Simulation summary

TiTa in Pm-3m, #221 | EAM (force field) | average volume per atom 17.8 Å³/atom
Hf5CN4 in I4/m, (110) surface, 10.2 Å film | DFT-PBE | surface formation energy 2.07 J m⁻²